HfPdCoGa [F-43m] | MACE-MPA-0 (machine-learned potential) | wavenumber of the lowest-lying optical phonon at the Brillouin zone centre (negative if imaginary): 124.9 1/cm
K5PtAuO2 [#123] | MACE-MPA-0 (machine-learned potential) | wavenumber of the lowest-lying optical phonon at the Brillouin zone centre (negative if imaginary): 29.21 1/cm
Nb7Mo [I4/mmm] | HSEsol | wavenumber of the lowest-lying optical phonon at the Brillouin zone centre (negative if imaginary): 98.78 1/cm
Y5CN4 [I4/m] | PET-OMAD-S (machine-learned potential) | wavenumber of the lowest-lying optical phonon at the Brillouin zone centre (negative if imaginary): 154.2 1/cm